Computed values

crystal, symmetry, system, method, remark, defect formation energy [eV]
Pt2PdAl, P4/mbm, "neutral Pt-on-Pd antisite, 32-atom cell, from the pure elements", DFT-PBEsol, -, 0.04
In3Ga2Al2As7, P1, "neutral Ga vacancy (site 1 of 2), 28-atom cell, from the pure elements", DFT-r2SCAN, -, 3.87
CSiO4, P21, "neutral V(O) (site 3 of 4), 24-atom supercell, elemental reference states", DFT-r2SCAN, -, 5.24
Y3Pt12Ga, P4/mmm, "neutral Pt vacancy (site 1 of 5), 32-atom cell, from the pure elements", DFT-PBEsol, -, 1.93
SrAgVO4, P21/m, "neutral vanadium on the Sr site, 28-atom supercell, elemental reference states", DFT-r2SCAN, doubtful: it includes the strain energy of another functional's geometry, 3.52
V3C2Si, P63/mmc, "neutral v(C), 48-atom supercell, elemental reference states", PET-MAD-S 1.6 (machine-learned potential), -, 1.11
MgCdZnO3, P-4m2, "neutral Zn vacancy, 48-atom cell, from the pure elements", mBEEF, doubtful: it includes the strain energy of another functional's geometry, 5.74
CdIn2SiAs4, I-42m, "neutral In-on-Si antisite, 32-atom cell, from the pure elements", DFT-PBEsol, -, 0.60
Sc5ZrSb6, C2/m, "neutral V(Sc) (site 2 of 3), 48-atom supercell, elemental reference states", r2SCAN+D3(BJ)-ATM, -, 3.14
Ga7AlP8, Pm, "neutral V(Ga) (site 1 of 5), 32-atom supercell, elemental reference states", DFT-PBEsol, doubtful, 4.38
GeSi3, Pmm2, "neutral V(Si) (next to 1 Ge and 3 Si), in the germanium-rich limit, using a cell of 32 atoms", DFT-PBEsol, doubtful, 3.22
HfTiIr2Co2Zn2, P-4m2, "neutral Zn vacancy (site 1 of 2), 32-atom cell, from the pure elements", DFT-r2SCAN, -, 2.95
Hf2ZrSiC4, P3m1, "neutral V(Hf) (site 2 of 2), 32-atom supercell, elemental reference states", WC, doubtful: it includes the strain energy of another functional's geometry, 8.41
LiZrRhSn, F-43m, "neutral V(Rh), 32-atom supercell, elemental reference states", DFT-HSE06, doubtful: it includes the strain energy of another functional's geometry, 4.51
Zr2Co2Al, Immm, "neutral Zr vacancy, 30-atom cell, from the pure elements", BEEF-vdW, doubtful: it includes the strain energy of another functional's geometry, 3.24
Au3Ag2, P4/m, "neutral V(Ag), in the gold-rich limit, using a cell of 30 atoms", DFT-r2SCAN, -, 0.55
Hf4InC2As, P-6m2, "neutral C(As), 32-atom supercell, elemental reference states", DFT-r2SCAN, -, 2.78
Ag2InNiF8, P2/m, "neutral Ag vacancy, 24-atom cell, from the pure elements", r2SCAN+rVV10, doubtful: it includes the strain energy of another functional's geometry, 2.15
Sn2Si9C, P3m1, "neutral Si(Sn) (next to 3 C and 1 Si), 36-atom supercell, elemental reference states", WC, doubtful: it includes the strain energy of another functional's geometry, -0.19
Ba2IrAgC, P4/mmm, "neutral V(C), 30-atom supercell, elemental reference states", PET-OMat-S (machine-learned potential), -, 0.81
SnGe2Si7, P1, "neutral Ge vacancy (site 2 of 2), 30-atom cell, from the pure elements", MS0, doubtful: it includes the strain energy of another functional's geometry, 3.82
Ga3Al4BN8, Cm, "neutral B interstitial, 48-atom cell, from the pure elements", DFT-HSE06, -, 3.74
La2Sb, P4/nmm, "neutral La vacancy (5-fold site), 24-atom cell, La-rich", DFT-PBEsol, -, 2.56
Pd3Cu5, Cmmm, "neutral V(Pd) (next to 10 Cu and 2 Pd), in the copper-rich limit, using a cell of 32 atoms", DFT-HSE06, doubtful: it includes the strain energy of another functional's geometry, 1.05